DFT (r2SCAN) run on ordered MgRh2Sn0.5Ge0.5 (P4/mmm), neutral Ge-on-Mg antisite (14-fold site), periodic cell with 32 atoms finished: mean outward NN displacement Δr around the defect = -0.035 Å, greatest distance moved by any host atom = 0.131 Å
DFT-PBEsol run on TiCoAl5 (P4/mmm) finished: calculated energy gap = 0.00 eV
DFT-PBEsol run on Mg2ZrRh (P4mm) finished: wavenumber of the lowest-lying optical phonon at the Brillouin zone centre (negative if imaginary) = 127.0 1/cm
WC run on TlNiGaF6 (P312), neutral Tl self-interstitial, periodic cell with 27 atoms finished: total magnetization of the cell = 5 Bohr magnetons, highest spin moment of any atom = 1.544 Bohr magnetons
DFT-PBEsol run on CaY2Al9 (R-3m), substitutional Hf impurity at the Ca site, substitution level 1/4 finished: N(E) within ~0.4 eV of EF = 0.477 states/eV per atom
rVV10 run on SiSSe (P21/c), sheet, 1 layer finished: energy of cleavage = 0.27 J m⁻²
vdW-DF run on NiMoAlB2 (C2/m) (remark: doubtful: it includes the strain energy of another functional's geometry) finished: ΔE_mix vs. Cmmm Ni2AlB2 and Cmmm Mo2AlB2 = 104.6 meV/atom
r2SCAN+D3(BJ)-ATM run on HfNb2B4 (Immm), neutral missing B atom (3-fold site), periodic cell with 35 atoms finished: N(E) within ~0.4 eV of EF = 0.214 states/eV per atom